{"compound": "glassy Ta2O5", "system": "reaction Ta-O + HF → Ta-F + H-O of one molecule with one Ta-O bond, once the molecule has reacted with one 2.06 Å bond between the attacked Ta (bonded to 5 O) and the leaving O (bonded to 2 Ta, bond angle 139°), selected for its low transition state", "method": "r²SCAN+rVV10", "remark": "a learned potential made the glass; other bonds change too; the attacked bond doesn't fully break", "distance between the attacked Ta and the leaving O [Å]": 2.32, "distance between the attacked Ta and the F of the molecule [Å]": 2.31, "interatomic distance between the reacting molecule's F and the migrating H [Å]": 1.90, "O(leaving)–H(transferred) distance [Å]": 0.98}